Simulation summary

## 4H-CSi, complex of a substitutional Mg impurity at the Si site and a C-on-Si antisite defect, lowest-energy structure taken separately for each charge
DD-r2SCAN results
remark: not checked against measurements
lowest principal value of the defect elastic dipole, q = -2, Fermi energy at the valence-band maximum (expansion positive): -6.5 eV
second-largest principal value of the elastic dipole tensor Pij at q = -2 with the Fermi level at the valence band edge (positive sign for expansion): -1.9 eV
maximum eigenvalue of the elastic dipole tensor Pij for q = -2 and EF = E_VBM (positive = expansive): 0.6 eV

## monoclinic HfO2 in P21/c, Sn on Hf's site next to interstitial Li, in its lowest form at each charge
DD-r2SCAN results
remark: not checked against measurements
lowest principal value of the defect elastic dipole, q = +1, Fermi energy at the valence-band maximum (expansion positive): -3.3 eV
second-largest principal value of the elastic dipole tensor Pij at q = +1 with the Fermi level at the valence band edge (positive sign for expansion): 5.1 eV
maximum eigenvalue of the elastic dipole tensor Pij for q = +1 and EF = E_VBM (positive = expansive): 7.5 eV